Calculations on Ru diffusion along the bcc Mo Σ5[001](310) STGB with GGA-PBEsol (remark: the same calculation in r2SCAN missed its lab check) yield an energy of the substitutional Ru above the most stable state of Ru there of 0.00 eV and an energy of the Ru interstitial or interstitialcy above the most stable state of Ru there of 1.51 eV.